When tetragonal intermetallic Sc₄TiAl₅ in P4/mmm, #123 is calculated with r2SCAN, the mean Bader basin volume (Sc) is 12.6 Å³, the mean Bader basin volume (Ti) is 13.6 Å³ and the mean Bader basin volume (Al) is 24.3 Å³.
We ran r2SCAN on CoV3S8 in P63mc and found that its mean Bader basin volume (Co) is 9.0 Å³, its mean Bader basin volume (V) is 8.7 Å³ and its mean Bader basin volume (S) is 21.6 Å³.
We ran r2SCAN on rhombohedral intermetallic LaMg₂Au₂Zn₂ in R-3m, #166 and found that its volume is 21.0 Å³/atom.
When monoclinic intermetallic NiPd₂Pt₃ in C2/c, #15 is calculated with r2SCAN, the electrons per atom (filled shells, Ni 3d) is 8.6, the band centre from the Fermi level (filled shells, Ni 3d) is -2.48 eV, the electrons per atom (filled shells, Pd 4d) is 9.3, the band centre from the Fermi level (filled shells, Pd 4d) is -2.95 eV, the electrons per atom (filled shells, Pt 5d) is 9.0 and the band centre from the Fermi level (filled shells, Pt 5d) is -3.32 eV.